compound  space group  system  method  remark  A_iso(⁸⁹Y) [MHz]  ⁸⁹Y dipolar hyperfine coupling constant T (A∥ = A_iso + 2T) [MHz]
cubic yttrium(III) oxide  Ia-3, no. 206  complex of H at an interstitial site and a Zr atom occupying an Y lattice site, charge -1, spin 1/2, on the Y site with 6 O at a mean 2.28 Å, about C1 symmetry, nucleus: Y with 6 O at 2.25 to 2.36 Å, 3.78 Å from the atom with the most spin  r²SCAN on HSE06 geometries  hardly checked against measurements for such a metal; the isotropic part lacks core polarization  -1.15  -1.50
ZrSiO4  I41/amd  Y on Zr's site next to Y on Zr's site, charge -1, spin 1/2, about Cs symmetry, nucleus: Y with 8 O at 2.22 to 2.47 Å, part of the defect, 2.47 Å from the atom with the most spin  PBEsol on HSE06 geometries  the isotropic part lacks core polarization  2.09  0.08
alpha-aluminium oxide  -  complex of an Y atom occupying an Al lattice site and a C atom occupying an Al lattice site, charge +2, spin 1/2, about C1 symmetry, nucleus: Y with 6 O at 2.02 to 2.38 Å, part of the defect, 4.23 Å from the atom with the most spin  PBEsol on HSE06 geometries  the isotropic part lacks core polarization  -8.15  -2.46
HfZrO4 (hafnium zirconate)  Pc, no. 7  complex of an Y atom occupying a Hf lattice site and a W atom occupying a Hf lattice site, polar orthorhombic phase, Hf and Zr in alternate (001) planes, charge 0, spin 1/2, about C1 symmetry, nucleus: Y with 7 O at 2.15 to 2.36 Å, part of the defect, 3.8 Å from the atom with the most spin  r²SCAN on HSE06 geometries  hardly checked against measurements for such a metal; the isotropic part lacks core polarization  -0.03  -0.08
HfO2  Pca21  La on Hf's site next to Y on Hf's site, charge -1, spin 1/2, about C1 symmetry, nucleus: Y with 7 O at 2.14 to 2.40 Å, part of the defect, 2.23 Å from the atom with the most spin  DD-PBE0 on HSE06 geometries  this charge is never the stable one; the electron may be partly the host's own; the isotropic part lacks core polarization  7.42  -0.53
α-quartz germanium oxide  -  complex of an Y atom occupying a Ge lattice site and a P atom occupying a Ge lattice site, charge +1, spin 1/2, about C1 symmetry, nucleus: Y with 6 O at 2.04 to 3.00 Å, part of the defect, 2.48 Å from the atom with the most spin  PBEsol on HSE06 geometries  a lower, rearranged state exists; the isotropic part lacks core polarization  5.95  0.06